Calculations on a (100) slab of O3 Sn1 Zn1 in C2/m (12.6 Å film) with HSE06@PBE yield an ionization energy of 7.61 eV.
Calculations on a (100) film of GaAl2As3 (about 8 Å thick ({110} on the underlying cubic axes), with P for the outermost As) with DFT (PBE) yield an ionization energy of 5.42 eV.